First-principles data

At the transition-state theory on optB88-vdW//r²SCAN+rVV10 level, HfCl4 adsorbed on hydroxylated α-cristobalite SiO2(101) (4.9 single silanols/nm²) (A = 1.63 nm², P = 10 Pa) (remark: not checked against measurements) shows a log10 of the equilibrium fractional coverage by the intact molecule at 250 °C, ignoring reactions of -3.8.